[ωB97X-D3(BJ)] gaseous Sn(NMe2)⁺, singlet, cation of: (dimethylamido)tin: Sn-N distance = 1.950 Å
[PBE0-D3(BJ)] gaseous Sn(NEtMe)2: Sn-N distance (centre to ligand) = 2.044 Å, intrinsic atomic orbital charge on the central Sn = 0.66 e, Bader charge on the central Sn = 1.08 e
[PBE0-D3(BJ)] gaseous Sn(NMe2)(OiPr)3: Sn-N distance (centre to ligand) = 2.000 Å, shortest Sn-O distance (centre to ligand) = 1.950 Å, longest Sn-O distance (centre to ligand) = 1.962 Å, intrinsic atomic orbital charge on the central Sn = 1.70 e, Bader charge on the central Sn = 2.38 e
[PBE0-D3(BJ)] gaseous Sn(NMe2)3: Sn-N distance (centre to ligand) = 2.069 Å, intrinsic atomic orbital charge on the central Sn = 0.90 e, Bader charge on the central Sn = 1.41 e
[B3LYP-D4/C-PCM] intermediate in the aqueous cleavage of the Sn-N bond of Sn(OH)3-NHSn(OH)3 (a cluster model of the oxidised surface of a nitride of Sn) by F⁻, 3 further explicit waters, etchant at 1 mol/L, a path on which the metal first binds the new group; at this point: with the bond whole and a new group other than water on the metal: Sn-N distance (bond to the leaving group) = 2.173 Å, Sn-F distance (new bond) = 2.037 Å, angle between the new bond and the bond to the leaving group = 91 degrees
[PBE0-D3(BJ)] gaseous Sn(NHMe)4: Sn-N distance (centre to ligand) = 2.019 Å, intrinsic atomic orbital charge on the central Sn = 1.51 e, Bader charge on the central Sn = 2.17 e